Calculated properties

Compound & Symmetry & System & Method & Result \\
\hline
Li$_4$MgSeS$_2$ & R3m & temperature: 300, bands: hse06, carriers: holes, doping: 19 & phonons at Γ and the response to a field (r2SCAN) & static permittivity, as AMSET was given it 10.0; polar phonon's effective energy 45 meV \\
LiMgZn3P3 & Cm & - & r2SCAN+rVV10 & static dielectric constant 14.9 \\
Rb3HfSbS2 & Cm & - & r2SCAN with spin-orbit coupling & spin splitting at the valence edge in r2SCAN 32 meV; Rashba coefficient of the valence edge in r2SCAN 0.98 eV Å; share of the valence edge's spins on one axis in r2SCAN 100 %; spin splitting at the conduction edge in r2SCAN 20 meV; Rashba coefficient of the conduction edge in r2SCAN 0.61 eV Å \\
LuNiCu4 & F-43m & - & r2SCAN & density 10.06 g/cm³; energy above competing phases 63 meV/atom; cohesive energy 4.25 eV/atom; states at Fermi level 0.70 per eV per atom \\
NaPbAs & P6$_3$mc & - & r2SCAN & hole mass in the heaviest direction 1.92 mₑ; density-of-states mass of the holes 2.34 mₑ; holes' distance to the next band at their edge 0.71 eV; holes' least distance to the next band, among the states near their edge 0.31 eV; complexity factor of the holes 12.2 \\
Pd3AuH & Pm-3m & - & r2SCAN & density 13.28 g/cm³; cohesive energy 3.70 eV/atom; states at Fermi level 0.63 per eV per atom \\
Ra$_2$ScAsO$_6$ & Fm$\bar{3}$m & - & r2SCAN, of the electrons alone, at long wavelengths & refractive index 2.139; birefringence 0.000 \\
hafnium diselenide & R$\bar{3}$m & - & HSE06+D3 & formation energy -1.52 eV/atom \\